At the DFT-r2SCAN level, Br migration by the interstitial mechanism in NiSi [Pnma] (at rest Br takes a site of Si and pushes that atom out, at the highest saddle for diffusion along [010], Br next to 3 Ni and 3 Si, host Ni/Si displaced off the lattice sites) shows a QTAIM atomic charge q(Br) of -0.50 e and a Br Bader volume of 17.4 Å³.